{"compound": "Tl2P2S6", "space_group": "Immm", "system": "(110) surface", "method": "r2SCAN+rVV10", "E_vac − E_VBM [eV]": 5.93}
{"compound": "Cd3 S1 Te2", "space_group": "Cc", "system": "temperature: 300", "method": "r²SCAN", "r2SCAN-BTE phonon thermal conductivity at 300 K, maximised over all directions [W m⁻¹ K⁻¹]": 3.90, "isotopically pure average lattice thermal conductivity at 300 K (r2SCAN, BTE) [W m⁻¹ K⁻¹]": 3.68, "relative weight of four-phonon processes in the scattering of heat-conducting phonons at 300 K (r2SCAN Boltzmann transport) [%]": 21.3, "Λ50 at 300 K (phonon BTE, r2SCAN) [nm]": 188.7, "r2SCAN phonon thermal conductivity in the a direction at 300 K from Boltzmann transport theory [W m⁻¹ K⁻¹]": 3.69, "phonon thermal conductivity along b at 300 K from r²SCAN Boltzmann transport calculations [W m⁻¹ K⁻¹]": 3.47}